{"formula": "hexagonal nickel antimonide", "case": "r2SCAN-relaxed structure", "xc": "DFT-HSE06", "average Fermi velocity [×10⁵ m/s]": 11.0}
{"formula": "methylated a-SiO2 representing SiOCH, with surface densities of 2.8 nm⁻² for Si-CH3 and 1.4 nm⁻² for OH", "case": "reaction O-H* + RuCp2 → O-Ru(C5H5)* + CpH (RuCp2 = bis(cyclopentadienyl)ruthenium), 1.45 nm² supercell, gas pressure 10 Pa", "xc": "transition-state theory on ωB97M-V//r2SCAN+rVV10", "remark": "r2SCAN+rVV10 missed its lab check on sticking probabilities; a lower path may exist; one patch of a glass that a learned potential made; the slab may have a lower form", "Arrhenius activation energy at 250 °C, relative to the adsorbed state [eV]": 2.31, "lg(k/s⁻¹) for the reaction starting from the adsorbed state, 250 °C": -10.1, "log10(k_−1/s⁻¹) for the reverse step at 250 °C": 5.9, "base-10 logarithm of the reactive sticking coefficient, 250 °C": -20.0}
{"formula": "bare, unpassivated NiSi(010) (space group No. 62, Pnma setting, b shortest)", "case": "C atom (bonded to 3 H and N; one of 6 alike) of intact adsorbed SiH(NMe2)3, surface coverage 0.89 nm⁻²", "xc": "PBEsol ΔSCF on r2SCAN+rVV10 geometries", "remark": "its lab check passed, but had no case like this; the thin slab distorts; the surface is metastable, as it has a lower form; at best metastable, as a reacted form is lower; the hole is probably overscreened in this small cell; a charge-transfer final state, so the main line may lie higher", "C 1s binding energy (referenced to the Fermi level, calibrated to one measured line) [eV]": 286.57}
{"formula": "gas-phase dissociative ionization e⁻ + TeH(NHMe) → TeH⁺ + NHMe + 2 e⁻", "xc": "B2GP-PLYP-D3(BJ)//ωB97X-D3(BJ)", "remark": "not checked against measurements", "reaction threshold energy from thermochemistry at 0 K [eV]": 10.84}
{"formula": "vacancy-compensated Be-doped wurtzite AlN (Be on 6.25% of cation sites, vacancies on 2.08% of N sites)", "case": "unstressed, disorder represented by a single Al45Be3N47 quasirandom cell", "xc": "r2SCAN+rVV10", "Al effective coordination number": 3.9, "d_mean(Al), bond length [Å]": 1.883, "Be effective coordination number": 3.5, "d_mean(Be), bond length [Å]": 1.773, "N effective coordination number": 4.0, "d_mean(N), bond length [Å]": 1.876}
{"formula": "amorphous-phase In2O3", "case": "In atom (bonded to 5 O; to 6 O without the defect; 2.36 Å from the defect) at an O vacancy (charge +2; the missing O was bonded to 3 In; nearest metals In at 2.2 Å, In at 2.4 Å, In at 2.6 Å, In at 3.2 Å and In at 3.6 Å)", "xc": "DFT-r2SCAN", "remark": "such values missed their lab check, which had only other elements; a learned potential made the glass", "¹¹⁵In quadrupolar coupling constant C_Q [MHz]": -236, "ηQ": 0.83}
{"formula": "gas-phase fragmentation [Ir(CO)(NH3)]⁺ → [Ir(CO)]⁺ + NH3", "xc": "ωB97M-V//ωB97X-D3(BJ)", "remark": "not checked against measurements", "ΔE_diss(0 K) [eV]": 2.81}
{"formula": "the gas-phase ion-pair formation e⁻ + MeNHNH2 → CH3NHNH⁺ + H⁻ + e⁻", "case": "parent molecule: methylhydrazine", "xc": "PBE0-D3(BJ)//ωB97X-D3(BJ)", "remark": "not checked against measurements", "reaction threshold energy from thermochemistry at 0 K [eV]": 9.77}
{"formula": "gas-phase dissociation Hf(OMe)4(AsH3)⁺ (rearranged) → Hf(OMe)3(AsH3)⁺ + OCH3", "xc": "ωB97M-V//ωB97X-D3(BJ)", "remark": "not checked against measurements", "ΔE_diss(0 K) [eV]": 2.31}
{"formula": "Mo(NH3)I/β-Mo2N(001) (mixed Mo/N termination)", "xc": "r2SCAN+rVV10//rev-vdW-DF2", "remark": "the same calculation in rev-vdW-DF2 missed its lab check", "formation energy ΔEf with respect to solid molybdenum and gaseous HI, NH3 and H2 [eV]": -2.07}
{"formula": "single Sn atom on freestanding monolayer h-BN with a divacancy", "case": "at the energy maximum along the penetration reaction coordinate", "xc": "r2SCAN+rVV10", "magnitude of z relative to the sheet midplane [Å]": 0.00, "Bader charge on the Sn atom [e]": 1.29, "atomic moment of tin by Hirshfeld analysis [Bohr magnetons]": 0.00, "net spin moment [Bohr magnetons]": 0, "nearest-neighbour Sn–N distance [Å]": 2.00, "nearest-neighbour Sn–B distance [Å]": 2.16}
{"formula": "gas-phase ion-pair formation e⁻ + CoCl(tmeda) → Co(tmeda)⁺ + Cl⁻ + e⁻", "case": "tmeda: tetramethylethylenediamine", "xc": "r2SCAN-D4//ωB97X-D3(BJ)", "remark": "not checked against measurements", "reaction threshold energy from thermochemistry at 0 K [eV]": 6.14}
{"formula": "substitutional C on the O site in the TiN(001)/m-HfO2(010)/TiN(001) MIM stack, O-rich by 3.7 per nm²", "case": "2.2 Å from the outermost electrode layer at interface 1, site with 2 Hf + 1 Ti nearest neighbours, areal density 9.4×10¹³ cm⁻²", "xc": "DFT-r2SCAN", "remark": "one site in one model; only its sign was checked against measurements", "Δφbn (positive if EWF rises) [eV]": 0.23}
{"formula": "bare Rh(111)", "case": "O atom (bonded to 3 Rh of the surface) of reacted H2O2 (split into O (on Rh) and H2O (on Rh)), coverage 1.01 per nm²", "xc": "RPBE ΔSCF on r2SCAN+rVV10 geometries", "remark": "not checked against measurements; other products may be lower", "O 1s core-level shift (CLS) referenced to gas-phase H2O2 (O bonded to H and O) after addition of the adsorbate-free substrate's work function [eV]": -5.72}
{"formula": "amorphous InGaZnO4 (cooled at 3 K/ps)", "case": "O atom (bonded to 2 In and 2 Zn; 2.63 Å from the defect) at an O vacancy (charge +2; the missing O was bonded to 1 In, 1 Ga and 1 Zn; nearest metals Zn at 2.2 Å, Ga at 2.5 Å, In at 2.7 Å, Ga at 3.2 Å and In at 3.4 Å)", "xc": "DFT-r2SCAN", "remark": "not checked against measurements; a learned potential made the glass; without the cell's charged background, about 0.2 eV higher per unit of positive charge; with the core hole its sign may differ", "initial-state ΔBE(O 1s) vs. the O mean in the defect-free film [eV]": 0.57, "initial-state chemical shift of the O 1s XPS binding energy from the same atom's defect-free value [eV]": 0.60}
{"formula": "wet chemical oxidation of the Si-Si bond of SiH2(OH)-Si(SiH3)3 (Si cluster model) with aqueous H2O2", "case": "with 3 extra water molecules treated explicitly, 1 mol L⁻¹ etchant, oxidation via a multistep mechanism", "xc": "r2SCAN-D4/SMD//B3LYP-D4", "remark": "this method missed its lab check; in ωB97M-V/SMD it lies below a neighboring minimum, so is no barrier from that side", "Gibbs free energy of TS2 (2 H transfers) relative to the separated reactants at 25 °C [kJ/mol]": 51.5}
{"formula": "gas-phase reaction e + GaF2(OH) → GaF(OH) + F⁺ + 2e", "xc": "ωB97M-V//ωB97X-D3(BJ)", "remark": "not checked against measurements", "reaction threshold energy from thermochemistry at 0 K [eV]": 22.61}
{"formula": "gas-phase reaction HiPr-amd → CH3CH(CH3)NC(CH3)NC(CH3)CH3 + H2", "case": "HiPr-amd: N,N'-diisopropylacetamidine", "xc": "r2SCAN-D4//PBE0-D3(BJ)", "remark": "the same calculation in ωB97M-V missed its lab check on main-group barriers", "activation enthalpy at 298 K (one step) [kJ/mol]": 194.5}
{"formula": "α-alumina", "sg": "R-3c", "case": "potassium interstitial defect (K_i), at the lowest point of the migration energy curve", "xc": "DFT-HSE06", "remark": "a rival form or path lies close; not checked against measurements", "relaxation volume in charge state +1 with the Fermi level at the valence band maximum [Å³]": 25.0, "charge-state +1 relaxation volume, Fermi level pinned to the conduction band edge [Å³]": 33.2}
{"formula": "MgCp2 adsorbed on fluorinated monoclinic HfO2(001), with 7.6 bridging F per nm²", "case": "adsorbed as the whole molecule, 0.95 per square nanometre", "xc": "r2SCAN+rVV10", "remark": "not checked against measurements; partly dissociated, with a bond stretched by over 18%; one of several forms of this termination; the surface is metastable, as it has a lower form", "energy of adsorption, negative when adsorption is favorable [eV]": -1.61}
{"formula": "short-circuited NiSi2(111)/Al0.67Sc0.33N(0001)/NiSi2(111) capacitor with a wurtzite film and Si-terminated electrodes", "case": "8 cation planes thick, ordered alloy with zigzag chains of the rarer cation, fluorite-type NiSi2 strained to fit the film, abrupt single-domain model, polarized from bottom to top, with one N moved from the film's outermost layer into the electrode at the bottom interface, one per 83 Å², neutral cell", "xc": "PBEsol with a finer k-mesh on r2SCAN+rVV10 geometries", "remark": "not checked against measurements; an electrode reconstructed; the defect is spread over several sites", "reaction energy for nitrogen transfer from the film into the electrode [eV]": 2.50}
{"formula": "one Al atom on free-standing monolayer 1H-MoSe2 with a vacancy of one Mo and all its six Se neighbours", "xc": "HSE06+rVV10 on r2SCAN+rVV10 geometries", "remark": "the same calculation in r2SCAN+rVV10 missed its lab check; the empty opening is metastable", "Eb at the lowest-energy site, relative to the free atom (positive = bound) [eV]": 6.07, "energy relative to an adatom on the pristine sheet at its deepest site [eV]": -4.59}
{"formula": "bare Mo(110) surface", "case": "MoO2Br2 adsorbed on a full inhibitor layer of (dimethylamino)trimethylsilane (bound by SiMe3(NMe2) → SiC5H14N* + ½ H2; 2.0 per nm²), less one molecule per cell,, slab cell with a surface area of 1.54 nm²", "xc": "transition-state theory on optB88-vdW//r2SCAN+rVV10", "remark": "not checked against measurements; with estimated vibrations", "Arrhenius Ea for molecular desorption at 400 °C [eV]": 5.23, "common logarithm of k_des in s⁻¹ for the molecularly adsorbed species leaving intact at 250 °C": -32.3, "common logarithm of k_des in s⁻¹ for the molecularly adsorbed species leaving intact at 400 °C": -21.0, "common logarithm of k_des in s⁻¹ for the molecularly adsorbed species leaving intact at 550 °C": -13.9}
{"formula": "a-InGaZnO (In:Ga:Zn = 2:2:1)", "case": "In atom (neighbours O at 2.05, 2.15, 2.26, 2.40 and 2.64 Å; H at 1.72 Å; nearest metal Ga at 3.20 Å; 1.72 Å from the defect) at interstitial H (charge -1; as H on metal; nearest metals In at 1.7 Å, Ga at 2.5 Å, Ga at 2.6 Å, Ga at 3.3 Å and Ga at 3.3 Å)", "xc": "DFT-r2SCAN", "remark": "such values missed their lab check, which had only other elements; a learned potential made the glass; the structure isn't a minimum in HSE06; usually not the lowest form at this charge", "¹¹⁵In quadrupolar coupling constant C_Q [MHz]": -544, "ηQ": 0.85}
{"formula": "rock-salt tin monophosphide", "case": "(111)-oriented single crystal, current in the (111) plane at 90° to [10-1], completely diffuse boundary scattering at the surfaces", "xc": "r2SCAN + a Boltzmann size-effect model", "remark": "not checked against measurements; its bulk resistivity comes from a calculation that missed its lab check", "295 K resistivity of a square nanowire, 5 nm × 5 nm cross-section [micro-ohm cm]": 30.2, "295 K resistivity of a square nanowire, 10 nm × 10 nm cross-section [micro-ohm cm]": 19.2, "295 K resistivity of a square nanowire, 20 nm × 20 nm cross-section [micro-ohm cm]": 13.8}
{"formula": "otherwise adsorbate-free Si(001)-(2×1) capped by one monolayer of Ge", "case": "reaction SiHCl* → Si* + HCl(g) (elimination from an adsorbed fragment; the group's Cl leaves with one of its own H atoms) bridging the two atoms of one dimer (Ge and Ge), lateral cell area of 2.36 nm²", "xc": "r2SCAN+rVV10", "E_ZPE(TS) − E_ZPE(initial state) [eV]": -0.06, "ΔZPE of reaction (to separated products) [eV]": -0.08}
{"formula": "rutile tin dioxide", "sg": "P4_2/mnm", "case": "silver dopant on a tin site (AgSn), lowest-energy structure taken separately for each charge", "xc": "DFT-r2SCAN", "remark": "not checked against measurements", "lowest diagonal component of the elastic dipole tensor in its principal axes, for charge state +1 and a Fermi level at the valence band edge (positive if it swells the crystal) [eV]": -6.1, "second-largest principal value of the elastic dipole tensor Pij at q = +1 with the Fermi level at the valence band edge (positive sign for expansion) [eV]": -2.1, "largest principal value of the elastic dipole tensor in charge state +1 with the Fermi level at the VBM (positive for lattice expansion) [eV]": -2.0}
{"formula": "a free-standing (001) film of 6 cation layers cut from tetragonal (P42/nmc) Hf0.5Zr0.5O2", "case": "indexed on a 3.6 × 3.6 × 5.2 Å cell, Hf and Zr in alternate planes, with 2 × (O added as a peroxide) on each face per 26 Å² cell", "xc": "r2SCAN+rVV10", "remark": "not checked against measurements", "average nearest-neighbour bond length in cation plane 1 counted inwards from the surface (mean of upper and lower faces) [Å]": 2.102, "average nearest-neighbour bond length in cation plane 2 counted inwards from the surface (mean of upper and lower faces) [Å]": 2.129, "average nearest-neighbour bond length in cation plane 3 counted inwards from the surface (mean of upper and lower faces) [Å]": 2.141}
{"formula": "H_fcc/Ru(0001) at θ_H = 1", "case": "surface Ru atom (bonded to 2 H and 9 Ru, and to F of the adsorbate; level with the adsorbate-free surface's top heavy atom) beside reacted ClF3 (split into ClF2 (on Ru) and F (on Ru)), surface coverage 0.99 nm⁻²", "xc": "PBEsol ΔSCF on r2SCAN+rVV10 geometries", "remark": "its lab check passed, but had no case like this; other products may be lower", "Ru 3d5/2 binding energy (referenced to the Fermi level, calibrated to one measured line) [eV]": 280.06, "binding energy offset of the ruthenium 3d5/2 photoemission peak from the substrate's own peak [eV]": 0.06}
{"formula": "*N2H4 + *I → *NH2NH + *HI on the mixed N/Ti-terminated TiN(100) surface", "xc": "optB88-vdW//rev-vdW-DF2", "remark": "the same calculation in rev-vdW-DF2 missed its lab check; a lower minimum lies just before the saddle; the top lies below the separated reactants or products", "activation energy relative to the separately adsorbed reactants [eV]": 1.58}
{"formula": "the reaction C2H4* + O* → CH2CH* + OH* on Cu(111)", "xc": "harmonic transition-state theory on rev-vdW-DF2", "remark": "this method missed its lab check on barriers", "log10 of the forward rate constant in site⁻¹ s⁻¹ at 200 °C and unit coverages": 3.3, "log10 of the forward rate constant in site⁻¹ s⁻¹ at 300 °C and unit coverages": 4.8, "log10 of the forward rate constant in site⁻¹ s⁻¹ at 400 °C and unit coverages": 6.0, "log10 of the site-normalized backward rate constant in s⁻¹ at unit coverages, 300 °C": 5.7}
{"formula": "gaseous Mo(CH3CH(CH3)O)Cl3", "xc": "ωB97M-V//ωB97X-D3(BJ)", "spin multiplicity of the ground state": 3}